Calculated properties

Within r²SCAN, ordered In0.2Ga0.8P0.4Sb0.6 [Imm2] (remark: doubtful: the gap is so narrow that the bands may be inverted) is found to have a hole mass (harmonic mean over directions) of 0.078 m_e.
Within LDA, a sheet of PtS2 [P-3m1] (1 layer) (remark: doubtful) is found to have a hole mass (harmonic mean over directions) of 0.732 m_e.
Within PBEsol+D3(BJ), ordered Na0.5Li0.5MgF3 [Amm2] (remark: doubtful) is found to have a hole mass (harmonic mean over directions) of 2.207 m_e.
Within r²SCAN+D3(BJ), ordered Zn0.25Cd0.75Te0.5Se0.5 [Cmm2] is found to have a hole mass (harmonic mean over directions) of 0.232 m_e and an energy of mixing from ZnCd3Te4 and ZnCd3Se4 in the P-43m structure of 16.51 meV/atom.
ordered In0.5Al1.5O3 [R3] was studied in PBE, where its hole mass (harmonic mean over directions) equals 2.241 m_e.
ordered GaTe0.5Se0.5 [P6_3mc] was studied in PBE+D3(BJ), where its hole mass (harmonic mean over directions) equals 0.160 m_e.
Within PBE+D3, Au3PS3 [R3c] is found to have a hole mass (harmonic mean over directions) of 1.001 m_e.
Na2H6SeSO10 [P1] was studied in r²SCAN (remark: doubtful), where its hole mass (harmonic mean over directions) equals 8.158 m_e.
Within PBEsol, AlInN6Sc4 [C2/m] is found to have a hole mass (harmonic mean over directions) of 0.479 m_e and an energy of mixing from Sc2InN3 and Sc2AlN3 in the Immm structure of 7.702 meV/atom.
ordered MgSi0.5Ge0.5O3 [Cm] was studied in PBEsol (remark: doubtful), where its hole mass (harmonic mean over directions) equals 2.772 m_e.
Within PBEsol, Mg2TiGeO6 [R3] is found to have a hole mass (harmonic mean over directions) of 1.592 m_e, a highest zone-centre vibration of the computed cell of 693.8 cm⁻¹ and an energy of mixing from MgTiO3 and MgGeO3 in the R-3 structure of 25.17 meV/atom.
W2MoTeO12 [P1] was studied in PBE (remark: doubtful), where its hole mass (harmonic mean over directions) equals 1.760 m_e.
BiGeSbTe4 [Pm] was studied in r²SCAN+rVV10 (remark: doubtful: the gap is so narrow that the bands may be inverted), where its hole mass (harmonic mean over directions) equals 0.314 m_e.
CdO3P [R3] was studied in PBE+D3 (remark: doubtful), where its hole mass (harmonic mean over directions) equals 5.518 m_e.
Within rev-vdW-DF2, a two-dimensional (2D) nanosheet of I2Pb [Cmce] (3 layers) (remark: doubtful) is found to have a hole mass (harmonic mean over directions) of 0.970 m_e.
Within r²SCAN+rVV10, GeSb2Se4 [R3m] is found to have a hole mass (harmonic mean over directions) of 0.164 m_e.
Within PBE+D3, ordered Cd0.25Zn0.75Se0.5Te0.5 [Cmm2] is found to have a hole mass (harmonic mean over directions) of 0.189 m_e.
A two-dimensional (2D) nanosheet of S2Se4Sn3 [Cm] (1 layer) was studied in PBE+D3(BJ) (remark: doubtful), where its hole mass (harmonic mean over directions) equals 0.423 m_e.
Within PBE, MoO9TeW [P3m1] (remark: doubtful) is found to have a hole mass (harmonic mean over directions) of 1.564 m_e.
Within vdW-DF-C09, MgCdZnO3 [P3m1] (remark: doubtful) is found to have a hole mass (harmonic mean over directions) of 0.543 m_e.
A two-dimensional (2D) nanosheet of GeSe6Sn2 [C2/m] (2 layers) was studied in r²SCAN+D3(BJ), where its hole mass (harmonic mean over directions) equals 0.340 m_e.
ordered Rb0.5K0.5ZnF3 [Fm-3m] was studied in PBE (remark: doubtful), where its hole mass (harmonic mean over directions) equals 1.155 m_e.
HfGeSnSiO8 [I-4m2] was studied in r²SCAN (remark: doubtful), where its hole mass (harmonic mean over directions) equals 1.696 m_e.
Cd2MgSe6Zn3 [P31m] was studied in PBE+D3(BJ)+U, where its hole mass (harmonic mean over directions) equals 0.328 m_e and its energy of mixing from MgZnSe2 and CdZnSe2 in the P3m1 structure equals -0.814 meV/atom.